Calculated properties

formula & symmetry & system & functional & remark & result \\
\hline
Hg$_3$Cd$_3$Se$_2$Te$_4$ & Cm & -1.2% [010] uniaxial strain & PET-MAD-S 1.6 (machine-learned potential) & - & lowest optical phonon at the zone centre (negative if imaginary) 18.89 cm⁻¹ \\
PdSrP & P6$_3$/mmc & - & PBEsol & - & lowest optical phonon at the zone centre (negative if imaginary) 74.48 cm⁻¹; resistivity from phonons at 300 K (in the basal plane) 20.02 μΩ cm; electron-phonon coupling constant λ 0.514; electrons' mean free path at 300 K 5.742 nm \\
NbV$_5$C$_2$N$_4$ & Amm2 & - & MACE-MPA-0 (machine-learned potential) & - & lowest optical phonon at the zone centre (negative if imaginary) -63.78 cm⁻¹ \\
LaGaSi2 & P-3m1 & - & PET-MAD-S 1.6 (machine-learned potential) & - & lowest optical phonon at the zone centre (negative if imaginary) 29.25 cm⁻¹ \\
Sn$_3$FeCo$_2$ & Cmmm & - & r2SCAN & not the ground state; doubtful: it relaxed to a cell whose proportions differ from the given one's by over 8% & lowest optical phonon at the zone centre (negative if imaginary) 81.28 cm⁻¹ \\
GaAgFr$_2$F$_6$ & Fm$\bar{3}$m & -1.5% (111) biaxial strain & HSE06 & - & lowest optical phonon at the zone centre (negative if imaginary) 56.47 cm⁻¹ \\
GaNaAs & C2/m & -3% biaxial strain parallel to (001), zero out-of-plane strain & r2SCAN & - & lowest optical phonon at the zone centre (negative if imaginary) 81.02 cm⁻¹ \\
ZrVI6 & P-31m & - & r2SCAN+D3(BJ) & not the ground state & lowest optical phonon at the zone centre (negative if imaginary) 37.90 cm⁻¹ \\
SnRhRuTi & F$\bar{4}$3m & - & PBEsol & - & lowest optical phonon at the zone centre (negative if imaginary) 127.4 cm⁻¹ \\
IrMo$_3$Zr$_2$ & R$\bar{3}$m & shear strain of +4.5% between the [11$\bar{2}$0] and [1$\bar{1}$00] directions & PBEsol & - & lowest optical phonon at the zone centre (negative if imaginary) 103.7 cm⁻¹ \\
Sn$_3$Ge$_8$Pb & P3m1 & -1.5% (11$\bar{2}$0) biaxial strain & MACE-MPA-0 (machine-learned potential) & - & lowest optical phonon at the zone centre (negative if imaginary) 27.40 cm⁻¹ \\
Co$_5$AlTa$_2$ & C222 & - & MACE-MPA-0 (machine-learned potential) & - & lowest optical phonon at the zone centre (negative if imaginary) 73.33 cm⁻¹ \\
SnCd$_4$Te$_5$ & R3m & lattice fixed to that of Cd$_4$ZnTe$_5$ & PBEsol & - & lowest optical phonon at the zone centre (negative if imaginary) -27.48 cm⁻¹ \\
Ga$_2$AgMo & P4/mmm & - & PET-OMAD-S (machine-learned potential) & - & lowest optical phonon at the zone centre (negative if imaginary) 119.8 cm⁻¹ \\
D1a Ni$_4$W & - & - & PET-OMAD-S (machine-learned potential) & - & lowest optical phonon at the zone centre (negative if imaginary) 173.2 cm⁻¹ \\
WAs$_2$ & P6$_3$/mmc & - & HSE06 & - & lowest optical phonon at the zone centre (negative if imaginary) 54.37 cm⁻¹ \\